First-principles data

* amorphous SiO2 with 4.1×10¹⁴ OH/cm², bis(ethylcyclopentadienyl)ruthenium adsorbed on a full inhibitor layer of butanoic acid (bound by nPrCOOH + OH* → C4H7O2* + H2O; 3.4 per nm²), 1.45 nm² surface unit cell, gas-phase pressure of 10 Pa: transition-state theory on ωB97M-V//r2SCAN+rVV10 (remark: not checked against measurements; one patch of a glass that a learned potential made; the slab has a lower form; with estimated vibrations) log10 θ_mol,eq (fractional, non-reactive) at 250 °C -5.6